r2SCAN+rVV10 gives orthorhombic Fe<sub>6</sub>In<sub>2</sub>Sn<sub>3</sub>Pb (Imm2) (remark: not the ground state) a density of states within about 0.4 eV of the Fermi energy of 0.516 states/eV per atom, a near-E<sub>F</sub> spin polarization of -27.70 % and a maximum local spin moment of 2.574 μB.
r2SCAN+rVV10 predicts that an In substitutional on Ge (In<sub>Ge</sub>) in tetragonal CaNiGe (P4/nmm) (1 in 8) has a density of states within about 0.4 eV of the Fermi energy of 0.649 states/eV per atom.
DFT (LDA) predicts that tetragonal RhPdGa (I4mm) has a density of states within about 0.4 eV of the Fermi energy of 0.693 states/eV per atom.
r2SCAN+rVV10 predicts that a Cu substitutional on Fe (Cu<sub>Fe</sub>) in tetrataenite (NiFe) (1 in 16) has a density of states within about 0.4 eV of the Fermi energy of 0.621 states/eV per atom, a near-E<sub>F</sub> spin polarization of -56.24 %, a total spin moment m<sub>s</sub> of the cell of 53.89 μB and a maximum local spin moment of 3.033 μB.
DFT-PBEsol predicts that Ca substituting for Pt in L10 CoPt (P4/mmm) (1 in 16) has a density of states within about 0.4 eV of the Fermi energy of 1.185 states/eV per atom, a near-E<sub>F</sub> spin polarization of -57.44 %, a total spin moment m<sub>s</sub> of the cell of 34.55 μB and a maximum local spin moment of 1.854 μB.
SCAN+rVV10 gives a Rh substitutional on Pt (Rh<sub>Pt</sub>) (next to 10 Pt and 2 Ru) in tetragonal RuPt<sub>8</sub> (I4/mmm) (1 in 24) a density of states within about 0.4 eV of the Fermi energy of 1.441 states/eV per atom.
MS0 predicts that neutral interstitial La (La<sub>i</sub>) in tetragonal LaN<sub>2</sub> (I4/mmm) (24-atom cell) has a density of states within about 0.4 eV of the Fermi energy of 0.442 states/eV per atom.
r2SCAN+SOC predicts that rhombohedral Sc<sub>4</sub>Ag<sub>2</sub>CuAl (R-3m) has a density of states within about 0.4 eV of the Fermi energy of 0.752 states/eV per atom.
hybrid DFT (HSE06) gives a neutral Al-on-La antisite in La6Al2O (Fm-3m) (36-atom cell) a density of states within about 0.4 eV of the Fermi energy of 0.704 states/eV per atom.
DFT (r2SCAN) gives Ag substituting for Au in PtAuGa2 (P-3m1) (1 in 9) a density of states within about 0.4 eV of the Fermi energy of 0.346 states/eV per atom.
DFT (r2SCAN) gives orthorhombic Ti<sub>5</sub>MnIr<sub>6</sub> (Immm) a density of states within about 0.4 eV of the Fermi energy of 0.562 states/eV per atom, a near-E<sub>F</sub> spin polarization of -15.95 % and a maximum local spin moment of 3.424 μB.
DFT-PBEsol gives TaNbMo4P6 (P-6m2) a density of states within about 0.4 eV of the Fermi energy of 0.432 states/eV per atom.
hybrid DFT (HSE06) gives a Mn substitutional on Si (Mn<sub>Si</sub>) in tetragonal Nb<sub>3</sub>Si<sub>2</sub> (P4/mbm) (1 in 12) a density of states within about 0.4 eV of the Fermi energy of 0.422 states/eV per atom, a near-E<sub>F</sub> spin polarization of -11.74 %, a total spin moment m<sub>s</sub> of the cell of 3.294 μB and a maximum local spin moment of 3.805 μB.
DFT (r2SCAN) predicts that Ir substituting for Ru in filled skutterudite LaRu4As12 (Im-3) (1 in 8) has a density of states within about 0.4 eV of the Fermi energy of 0.368 states/eV per atom.
DFT (LDA) predicts that orthorhombic TaMnNi<sub>5</sub>Rh (Pmmm) has a density of states within about 0.4 eV of the Fermi energy of 0.876 states/eV per atom, a near-E<sub>F</sub> spin polarization of 22.46 % and a maximum local spin moment of 3.225 μB.
DFT (r2SCAN) gives a Ga substitutional on Co (Ga<sub>Co</sub>) (next to 4 Co, 6 Fe and 4 Ni) in triclinic Fe<sub>3</sub>Co<sub>3</sub>Ni (P1) (1 in 12) a density of states within about 0.4 eV of the Fermi energy of 0.602 states/eV per atom, a near-E<sub>F</sub> spin polarization of -54.35 %, a total spin moment m<sub>s</sub> of the cell of 55.32 μB and a maximum local spin moment of 2.835 μB.
DFT (r2SCAN) gives a Ru substitutional on Ir (Ru<sub>Ir</sub>) in rhombohedral CaIr<sub>2</sub>RhAl<sub>4</sub> (R-3m) (25% Ru) a density of states within about 0.4 eV of the Fermi energy of 0.243 states/eV per atom.
r2SCAN+rVV10 predicts that trigonal NbWV<sub>2</sub>S<sub>8</sub> (P3m1) has a density of states within about 0.4 eV of the Fermi energy of 0.256 states/eV per atom, a near-E<sub>F</sub> spin polarization of -40.23 % and a maximum local spin moment of 0.970 μB.
hybrid DFT (HSE06) gives Br substituting for Te (site 2 of 2) in RhPd3Te6 (R3) (1 in 18) a density of states within about 0.4 eV of the Fermi energy of 0.411 states/eV per atom.
HISS gives a Si substitutional on Ge (Si<sub>Ge</sub>) (3-fold site) in monoclinic La<sub>2</sub>Pt<sub>2</sub>Ge<sub>3</sub> (P2<sub>1</sub>/m) (1 in 12) a density of states within about 0.4 eV of the Fermi energy of 0.304 states/eV per atom.
r2SCAN+rVV10 gives triclinic Hf<sub>2</sub>VTe<sub>6</sub> (P-1) a density of states within about 0.4 eV of the Fermi energy of 0.670 states/eV per atom, a near-E<sub>F</sub> spin polarization of 4.96 % and a maximum local spin moment of 0.062 μB.
DFT (r2SCAN) gives a neutral W vacancy (V<sub>W</sub>) (next to 4 Ti and 4 W) in cubic TiTaW<sub>2</sub> (F-43m) (32-atom cell) a density of states within about 0.4 eV of the Fermi energy of 1.067 states/eV per atom.
hybrid DFT (HSE06) gives a neutral Si vacancy (V<sub>Si</sub>) in orthorhombic Ba<sub>2</sub>CuGeSi<sub>2</sub> (Fmmm) (24-atom cell) a density of states within about 0.4 eV of the Fermi energy of 0.326 states/eV per atom.
DFT-PBEsol gives a Ru substitutional on Sb (Ru<sub>Sb</sub>) in famatinite Cu<sub>3</sub>SbS<sub>4</sub> (1 in 4) a density of states within about 0.4 eV of the Fermi energy of 0.359 states/eV per atom.
HSE12s predicts that an As substitutional on Si (As<sub>Si</sub>) (site 2 of 2) in tetragonal Ti<sub>5</sub>Si<sub>4</sub> (P4<sub>1</sub>2<sub>1</sub>2) (1 in 16) has a density of states within about 0.4 eV of the Fermi energy of 0.441 states/eV per atom.
r2SCAN+SOC gives a neutral Hf vacancy (V<sub>Hf</sub>) (site 2 of 2) in tetragonal MgHf<sub>4</sub>Zr<sub>5</sub> (P4/mmm) (40-atom cell) a density of states within about 0.4 eV of the Fermi energy of 1.181 states/eV per atom.
DFT-PBEsol gives a neutral Fe vacancy (V<sub>Fe</sub>) in tetragonal MoFe<sub>4</sub> (I4/m) (25-atom cell) a density of states within about 0.4 eV of the Fermi energy of 0.892 states/eV per atom, a near-E<sub>F</sub> spin polarization of 0.42 %, a total spin moment m<sub>s</sub> of the cell of 37.61 μB and a maximum local spin moment of 2.226 μB.
DFT-PBEsol gives a Fe substitutional on Rh (Fe<sub>Rh</sub>) in tetragonal NbRhPtCu (I-4m2) (1 in 8) a density of states within about 0.4 eV of the Fermi energy of 0.495 states/eV per atom, a near-E<sub>F</sub> spin polarization of -11.62 %, a total spin moment m<sub>s</sub> of the cell of 1.001 μB and a maximum local spin moment of 1.364 μB.
DFT-PBEsol predicts that IrRh2Ni5 (I4/mmm) has a density of states within about 0.4 eV of the Fermi energy of 1.667 states/eV per atom, a near-E<sub>F</sub> spin polarization of -17.13 % and a maximum local spin moment of 0.718 μB.
r2SCAN+D3(BJ)-ATM predicts that orthorhombic Sc<sub>2</sub>Se (Pnma) has a density of states within about 0.4 eV of the Fermi energy of 0.840 states/eV per atom.
BEEF-vdW gives neutral interstitial Ge (Ge<sub>i</sub>) in triclinic La<sub>6</sub>GeAs<sub>3</sub>S<sub>2</sub> (P-1) (36-atom cell) a density of states within about 0.4 eV of the Fermi energy of 0.368 states/eV per atom.
DFT-PBEsol gives a Ni substitutional on Fe (Ni<sub>Fe</sub>) in hexagonal Fe<sub>3</sub>Al<sub>2</sub>Ge (P6<sub>3</sub>/mmc) (1 in 18) a density of states within about 0.4 eV of the Fermi energy of 0.604 states/eV per atom, a near-E<sub>F</sub> spin polarization of -41.07 %, a total spin moment m<sub>s</sub> of the cell of 24.44 μB and a maximum local spin moment of 1.640 μB.